AlH2(N(CH3)2) adsorbed on Al-terminated Al3Ta(110)
functional: rev-vdW-DF2
max. Al-H bond length (adsorbate): 1.78 Å